DFT results

According to dielectric-dependent PBE0, amorphous Si0.9P0.1O2.05 on SiGe (remark: a learned potential made the glass; this method failed its lab check) has a computed insulator gap of 9.719 eV. According to dielectric-dependent PBE0, the interface between a-Y$_{0.6}$Ta$_{0.4}$O$_{1.9}$ and GaN (remark: a learned potential made the glass) has a computed insulator gap of 5.841 eV. According to dielectric-dependent PBE0, amorphous Hf2P2O9 on GaN (remark: a learned potential made the glass) has a computed insulator gap of 8.319 eV. At the dielectric-dependent PBE0 level, the interface between a-Al$_{2}$Be$_{2}$O$_{5}$ and 1L MoS$_{2}$ (remark: a learned potential made the glass; this method failed its lab check) shows a computed insulator gap of 7.668 eV. According to dielectric-dependent PBE0, amorphous Hf0.6Nb0.4O2.2 on SiGe3 (remark: a learned potential made the glass; this method failed its lab check) has a computed insulator gap of 5.513 eV. At the dielectric-dependent PBE0 level, the interface between a-Nb$_{0.6}$Ba$_{0.4}$O$_{1.38}$N$_{0.35}$ and InGaSb$_{2}$ (remark: a learned potential made the glass; this method failed its lab check) shows a computed insulator gap of 4.660 eV. At the dielectric-dependent PBE0 level, amorphous Sc0.7Si0.3O1N0.43 on GaN (remark: a learned potential made the glass) shows a computed insulator gap of 4.847 eV. At the dielectric-dependent PBE0 level, the interface between a-Sc$_{0.7}$Ga$_{0.3}$O$_{1.5}$ and Si (remark: a learned potential made the glass; this method failed its lab check) shows a computed insulator gap of 5.710 eV.